{"compound": "PbSnSeTe (112̄0) surface", "space_group": "R3m", "system": "6.6-Å-thick slab", "method": "DFT (r2SCAN)", "remark": "doubtful: it includes the strain energy of another functional's geometry", "surface energy [J/m²]": 0.4}
{"compound": "Ga₂Al₂SiO₈ (001) surface", "space_group": "C2/m", "system": "22.5-Å-thick slab", "method": "DFT (PBE)", "surface energy [J/m²]": 1.5}
{"compound": "MgZnO₂ (100) surface", "space_group": "C2/m", "system": "19.3-Å-thick slab", "method": "MACE-MPA-0 (machine-learned potential)", "surface energy [J/m²]": 0.7}
{"compound": "bismuth selenochloride (001) surface", "space_group": "Pnma", "system": "11.2-Å-thick slab", "method": "DFT (PBEsol)", "surface energy [J/m²]": 0.1}